a-GaZnO (Ga:Zn = 2:1), Ga atom (bonded to 4 O at 1.82 to 1.90 Å) (the lower in coupling of 2 such), defect-free, melt-quenched sample 4
functional: LAK on r2SCAN geometries
remark: such values missed their lab check; a learned potential made the glass
⁷¹Ga quadrupole coupling C_Q (eQV_zz/h): -16.7 MHz

HfCp2Cl adsorbed on Si-terminated HfSi(210) (axes b < c < a)
functional: rev-vdW-DF2
net Bader charge of the adsorbate: -0.19 e
adsorbate-induced work function change, one adsorbate per 2.14 nm²: -0.48 eV
maximum harmonic vibrational wavenumber of the adsorbate: 3151 cm^-1

attack of H3PO4(aq) that breaks the Si–N bond of Si(NH2)3-NH2 (a cluster representing silicon nitride), associative pathway, 6 additional explicit waters, etchant concentration 1 mol/L
functional: ωB97M-V/C-PCM//B3LYP-D4
remark: this method missed its lab check
Gibbs free energy of association of the separated reactants into the reactant complex at 25 °C: -5.9 kJ mol⁻¹
ΔG‡(TS1) vs. separated reactants (Si–O formation + H transfer, 25 °C): 26.4 kJ mol⁻¹
ΔG of the adduct intermediate with respect to the separate reactants at 25 °C: -66.1 kJ mol⁻¹
G(TS2) − G(separated reactants) for the Si–N bond-breaking step at 25 °C: -29.9 kJ mol⁻¹
Gibbs free energy of the product complex relative to the separated reactants at 25 °C: -89.9 kJ mol⁻¹

θ-Al2O3, N–vacancy defect pair (N_O–V_Al), spin-1/2 complex with net charge -3 and nearly Cs symmetry, on the aluminum and oxygen sites with 4 O and 3 Al neighbors at mean distances of 1.77 and 1.83 Å respectively
functional: r2SCAN on HSE06 geometries
sum of Al atomic spin populations: -0.01 electrons
sum of N atomic spin populations: 0.90 electrons
sum of O atomic spin populations: 0.11 electrons

the reaction Ir(MeCp)(chd)* + O* → Ir(chd)* + cyclo[C(CH3)(O)CHCHCHCH]* on Ir(111) precovered with 7.4 O per nm², 1.61 nm² cell, chd: 1,3-cyclohexadiene
functional: RPBE//rev-vdW-DF2
remark: an adsorbed state may be short-lived; the path may rise further; only an estimate, as no saddle converged
E_act vs. separately adsorbed reactants: 1.92 eV

the reaction TiI4* + H* → TiI3* + HI* on Al-terminated γ-TiAl(110) precovered with 8.8 H per nm², 1.37 nm² cell
functional: harmonic transition-state theory on RPBE//rev-vdW-DF2
remark: the barrier may be too high, as the path starts above the reactants' lowest state; the layer rearranges into a higher form than its reference, and a lower one may exist; the path's real top is probably higher; only an estimate, as no saddle converged; may be too fast, as any rise to the separated fragments isn't counted
200 °C forward rate constant per site at unit coverages, log10(k/s⁻¹): -13.1
300 °C forward rate constant per site at unit coverages, log10(k/s⁻¹): -8.4
400 °C forward rate constant per site at unit coverages, log10(k/s⁻¹): -5.1

Sn(NMe2)4 adsorbed on bare bixbyite Y2O3(111), coverage 0.52 per nm², intact
functional: r2SCAN+rVV10
substrate deformation energy E_def,sub: 0.79 eV
adsorbate deformation energy: 1.99 eV
adsorbate-slab interaction energy, excluding deformation energies: -5.65 eV
adsorption energy contribution from nonlocal vdW correlation: -0.95 eV

GaP, Si–Si defect pair (Si_Ga–Si_Ga), q = +1, S = 1/2, approximately C_2v symmetry
functional: HSE06
sum of Ga atomic spin populations: 0.23 electrons
sum of P atomic spin populations: 0.43 electrons
sum of Si atomic spin populations: 0.34 electrons

gaseous Zr(NHtBu)(OMe)3⁻, doublet, anion of: (tert-butylamido)trimethoxozirconium
functional: ωB97X-D3(BJ)
remark: the ion is at best metastable
r(Zr-N): 2.107 Å
shortest Zr–O bond length (central atom to ligand): 1.993 Å
longest center-to-ligand Zr–O distance: 2.017 Å
smallest ∠(N–Zr–O): 90 °
largest nitrogen–zirconium–oxygen bond angle: 125 °
smallest O–Zr–O bond angle: 95 °

F2 on an otherwise clean Al(111) surface, coverage 0.91 per nm², reacted: split into 2 × F (on Al), 1 F-F bond opened
functional: rev-vdW-DF2
remark: the same calculation in r2SCAN+rVV10 missed its lab check
reactive adsorption energy relative to the gas-phase molecule (negative = exothermic): -8.31 eV

ordered Mg0.5Zn0.5O (Pmc21), substitutional Na on the Mg site (Na_Mg), ordered phase of the alloy
functional: HSE06
shortest Na–O bond length, q = +1: 2.11 Å
Na off-site displacement, q = +1: 0.49 Å
shortest Na–O bond length, q = 0: 2.14 Å
Na off-site displacement, q = 0: 0.06 Å
shortest Na–O bond length, q = -1: 2.17 Å
Na off-site displacement, q = -1: 0.02 Å

aluminum-doped HfO2 in the polar Pca2_1 phase, Al on 12.5% of cation sites with compensating V_O on 3.12% of O sites, 0% biaxially strained (111) film, disorder represented by a single Hf28Al4O62 SQS, concerted polarization flip via Pbcm as the oxygens pass between cations from one side of their plane to the other
functional: r2SCAN+rVV10
remark: not checked against measurements; a more distorted form of the stress-free polar phase is lower
activation barrier for ferroelectric switching: 180.2 meV per formula unit
energy difference between the reversed and initial states at fixed dopant positions: 18.2 meV per formula unit
half of the polarisation reversal 2P_s along the c-axis: 84.2 μC/cm²
out-of-plane component of the spontaneous polarization (Ps): 49.0 μC/cm²

OH-terminated α-cristobalite SiO2(101) bearing 4.9 single Si–OH groups per square nanometer, C atom (in C7H9Mn; bonded to 3 C and Mn) of the adsorbed product of the step O-H* + Mn(EtCp)2 → O-Mn(EtCp)* + EtCpH, 0.61 nm⁻² coverage
functional: r2SCAN ΔSCF on r2SCAN+rVV10 geometries
remark: its lab check passed, but had no case like this; the product may have lower forms
C 1s core-level binding energy (CLBE, from the surface's pre-adsorption vacuum level, aligned to one measured peak): 289.53 eV

gas-phase ligand exchange Ru(CH2CHCH2)2(cod) + SiH3N(CH3)2 → Ru(CH2CHCH2)(N(CH3)2)(cod) + SiH3CH2CHCH2, cod: 1,5-cyclooctadiene
functional: transition-state theory with Eckart tunneling on PBE0-D3(BJ)//ωB97X-D3(BJ)
remark: not checked against measurements; part of the path wasn't followed, so the barrier may be higher
log10 of the bimolecular rate constant in cm³/(molecule·s) at 100 °C (high-pressure limit): -42.7
log10 of the bimolecular rate constant in cm³/(molecule·s) at 200 °C (high-pressure limit): -37.2
log10 of the bimolecular rate constant in cm³/(molecule·s) at 300 °C (high-pressure limit): -33.6
log10 of the bimolecular rate constant in cm³/(molecule·s) at 400 °C (high-pressure limit): -31.1

gaseous SnMe(SiH3), name: methyl(silyl)tin
functional: binary-encounter-Bethe (BEB) theory on G0W0 levels//ωB97X-D3(BJ)
remark: not checked against measurements
electron-impact ionisation rate coefficient for Maxwellian electrons at kT = 2 eV: 9.7e-16 m³/s
electron-impact ionisation rate coefficient for Maxwellian electrons at kT = 3 eV: 5.8e-15 m³/s
electron-impact ionisation rate coefficient for Maxwellian electrons at kT = 5 eV: 2.9e-14 m³/s
electron-impact ionisation rate coefficient for Maxwellian electrons at kT = 10 eV: 1.2e-13 m³/s

monoclinic HfO2, substitutional Ag on the Hf site (Ag_Hf), charge +2, spin 1/2, about C1 symmetry, nucleus: O with 3 Hf at 2.06 to 2.11 Å, 2.61 Å from the atom with the most spin
functional: HSE06
isotropic hyperfine parameter a for ¹⁷O: -13.3 MHz
anisotropic ¹⁷O hyperfine coupling constant b (A∥ = a + 2b): -16.0 MHz
eQV_zz/h at the ¹⁷O nucleus: -0.81 MHz
electric field gradient asymmetry parameter: 0.80
net spin within the atom's Voronoi cell: 0.093 electrons
s-orbital spin population in the atom's PAW sphere: 0.002 electrons

yttrium-doped HfO2 in the polar Pca2_1 phase, Y on 6.25% of cation sites with compensating V_O on 1.56% of O sites, εxx = εyy = -1% referred to the polar phase's (001) plane, this phase's own lowest-energy orientation, one SQS realization, Hf30Y2O63
functional: r2SCAN+rVV10
remark: not checked against measurements
energy relative to the polar o-phase (Pca2_1) film: 0.0 meV per formula unit

Ta (P42/mnm), Rh in an interstitial position (Rh_i)
functional: r²SCAN
Rh Bader charge: -1.75 e
local magnetic moment on Rh: 0 μ_B
relaxation volume: 18.3 Å3
d_min(Rh-Ta): 2.33 Å

C_i in the interfacial region of Si4O5N2 on Si(001), 0.7 Å into the Si from interface 2, bonded to 1 H + 3 Si at charge +2, bonded to 3 Si at charge -2
functional: HISS
remark: one site in one model; the defect moves or rebonds away from this site; the same calculation in HSE06 missed its lab check
thermodynamic transition level ε(+2/+1) relative to the Si valence band maximum: 0.31 eV
thermodynamic transition level ε(+1/0) relative to the Si valence band maximum: 0.37 eV

beta-Si3N4 (P63/m), Pt in an interstitial position (Pt_i), neutral defects, 1 × 10²⁰ cm⁻³, directionally averaged
functional: HSE06 (partly with r2SCAN force constants) + T-matrix and Boltzmann transport
remark: the same calculation in r2SCAN missed its lab check; may not be converged in the phonon mesh; the change in the bonds probably reaches beyond the atoms calculated; this method makes the pure crystal's conductivity far too high
lattice contribution to thermal conductivity at 300 K including boundary scattering with Lb = 20 nm: 21.0 W m⁻¹ K⁻¹
lattice contribution to thermal conductivity at 300 K including boundary scattering with Lb = 100 nm: 46.7 W m⁻¹ K⁻¹
lattice contribution to thermal conductivity at 300 K including boundary scattering with Lb = 1000 nm: 81.0 W m⁻¹ K⁻¹

W diffusion along the coincidence interface of Ru(0001) with Ta-terminated WC-type TaN(0001), 16:13 surface unit cells, twist angle 13.9°, in-plane strain in TaN of 2.2% and 2.2%
functional: RPBE
remark: the same calculation in r2SCAN missed its lab check; an idealized interface; metastable, as the host can rebuild around the defect
excess energy of the W_Ru–V_Ru defect complex over the most favorable W state there: 1.33 eV

step HCHO* → HCO* + H* on COD-precovered Ru(0001) (1.3 COD/nm²), 1.59 nm² cell, cod: 1,5-cyclooctadiene
functional: rev-vdW-DF2
remark: not checked against measurements
reaction energy with each species adsorbed separately: -0.39 eV

amorphous sp² network of BN, reaction B-N + H2S → B-SH + H-N of one molecule with one B-N bond, single typical site: bond length 1.51 Å, B under attack with 3 N neighbors, departing N with 3 B neighbors and angles to the bond of 102° and 125°
functional: r2SCAN+rVV10
remark: the glass is a bond-switching model; the highest of 3 saddles; rough, as the saddle's unstable mode wasn't resolved; a higher saddle may lie on the way
ΔE_ZPE at the TS (vs. free gas + empty glass): 0.14 eV

reaction Pt(CH3)2(CO)2* → Pt(CH3)2(CO)* + CO* on Si-terminated PtSi(011) (axes b < a < c) precovered with 17.7 Pt per nm², supercell area of 1.58 nm²
functional: harmonic transition-state theory on rev-vdW-DF2
remark: this method missed its lab check on clean surfaces' barriers; may be too fast, as any rise to the separated fragments isn't counted
log10 of the reactive sticking coefficient at 300 °C: 0.0

(111)-oriented polar orthorhombic HfO2 (space group Pca2_1) between short-circuited (0001)-oriented ruthenium electrodes, 6 cation planes thick, hcp Ru strained to fit the film, abrupt single-domain model, polarization counted from cubic fluorite, with 1/2 O removed and 1/2 F added for each outermost cation at its top interface, at the bottom electrode
functional: TASK on r2SCAN+rVV10 geometries
remark: the same calculation in r2SCAN+rVV10 missed its lab check; includes any change in the interface's bonding
change in electron barrier height on polarisation reversal (pointing away from the electrode minus towards it): -0.29 eV

monoclinic ZrO2 (P21/c), Si on Zr's site, charge -1, C1 symmetry, local vibrational mode: the highest of 2, mainly a stretch of O-Si
functional: PBEsol at r2SCAN's lattice
remark: its lab check passed, but had no case like this
ν_harm: 818 cm^-1

reaction Ni(iPr-dad)2* → Ni(CH3CH(CH3)NCHCHNC(CH3)CH3)(iPr-dad)* + H* on Al/Ni-terminated NiAl(110) precovered with 8.5 H per nm², 1.64 nm² cell, iPr-dad: 1,4-diisopropyl-1,4-diazabutadiene
functional: RPBE//rev-vdW-DF2
remark: the reactant is unbound in this method, so this means little
intrinsic activation energy of the surface step, from the adsorbed reactant: 1.60 eV

RuSi (Pm-3m), in shear on (123) along [11-1], other stresses relaxed
functional: r²SCAN
remark: past the first instability in r2SCAN
volumetric strain at a shear strain of 14%: 1.8 %
volumetric strain at a shear strain of 17.5%: 2.7 %
volumetric strain at a shear strain of 21%: 3.7 %
volumetric strain at a shear strain of 24.5%: 4.8 %
volumetric strain at a shear strain of 28%: 5.8 %

N adsorbed on the Rh(111) surface with 1.9 preadsorbed EtCp ligands per nm², supercell area of 1.57 nm²
functional: RPBE//rev-vdW-DF2
remark: the same calculation in rev-vdW-DF2 missed its lab check on clean surfaces; the clean surface's cell may differ in width
shift in adsorption energy vs. the clean surface (positive if weaker): 0.10 eV

amorphous oxide with a metal composition of In:Ga:Zn = 1:1:4, metal with a share of the trapped electrons at interstitial H (charge -1; with two electrons trapped on metals)
functional: r2SCAN ΔSCF
remark: not checked against measurements; a learned potential made the glass; without the cell's charged background, about 0.2 eV higher per unit of positive charge; some sites may ionize in a larger cell; some sites aren't minima in HSE06; some sites include a lasting rearrangement of the glass; most sites are probably less stable than at charge +1
In 3d binding energy minus its mean value in the defect-free film (averaged over 26 In sites): -0.44 eV
minimum In 3d core-level shift (CLS) across 26 In sites, referenced to the mean In binding energy in the defect-free film: -0.77 eV
ΔBE(In 3d) relative to the In mean in the defect-free film (max of 26 In sites): 0.13 eV
average In 3d chemical shift for indium bonded to 3 O (12 sites, relative to the mean indium binding energy in the defect-free film): -0.34 eV
average In 3d chemical shift for indium bonded to 4 O (10 sites, relative to the mean indium binding energy in the defect-free film): -0.46 eV
average In 3d chemical shift for indium bonded to 5 O (3 sites, relative to the mean indium binding energy in the defect-free film): -0.65 eV

(100) facet of AgCl, reaction Ag* + Cl* + H(Me2amd)(g) → Ag vacancy + Ag(Me2amd)(g) + HCl(g) (Me2amd = N,N'-dimethylacetamidinate) at a top Ag atom (originally bonded to 4 Cl), 1.81 nm² supercell
functional: ωB97M-V//r2SCAN+rVV10
remark: r2SCAN+rVV10 missed its lab check on which materials etch; the whole slab distorted, so it may not be the real surface
overall reaction energy per atom removed: 4.28 eV

C (Fd-3m), Al–S defect pair (Al_C–S_C), global-minimum configuration found for each charge state
functional: DD-r2SCAN
ε(+1/0) − Ev: 4.10 eV
pressure coefficient of the energy separation from the VBM up to the (+1/0) level: 9 meV/GPa
d[EC − ε(+1/0)]/dP: -4 meV/GPa